First-principles data

Compound; Symmetry; Method; C33 [GPa]; C44 [GPa]; VRH Poisson's ratio; Longitudinal sound velocity v_l (polycrystalline) [km/s]; Transverse acoustic velocity v_T in polycrystalline form [km/s]; Θ_D (elastic) [K]
Sc2CH2; P-3m1; HSE06+D3(BJ); 237.0; 94.42; 0.197; 8.946; 5.495; 829.4